Calculated properties

LAK predicts that YScH6O6 [P-6] has an energy of formation of -2.09 eV per atom.
rSCAN gives hexagonal KSr₂AsI₂ [P-6m2] an energy of formation of -1.65 eV per atom.
PET-OMat-S (machine-learned potential) predicts that trigonal HfTa₂C₂Si [P3m1] (+4.5% shear strain between [0001] and [1-100]) has an energy relative to the unstrained cell of 4.878 meV/atom and a shear stress of 3.230 GPa.
GW (G0W0@PBE) predicts that tetragonal Si₂CGe [I-42d] (+2% biaxial strain in the (001) plane) has a calculated smallest direct gap of 0.734 eV.
AM05 predicts that tetragonal CsPbIF₂ [P4/mmm] has a volume of 32.5 Å³ per atom.
PBE+D3(BJ) gives orthorhombic CuBiSCl₂ [Cmcm] (+2% uniaxial strain along [100]) a mean electron mass of 0.41 electron masses.
r2SCAN gives ReMoO6 [P4mm] a density of states within about 0.2 eV of the Fermi level of 0.178 states/eV per atom, a shear modulus (Hill average) of 97.80 GPa, a Young's modulus (Hill average) of 251.2 GPa, an elastic constant C11 of 362.5 GPa, an elastic constant C12 of 220.6 GPa and an elastic constant C13 of 113.3 GPa.
PBE predicts that orthorhombic rubidium lutetium titanium oxide RbLuTi₂O₆ [Amm2] (remark: without LO-TO splitting) has a top optical phonon of 725 cm⁻¹.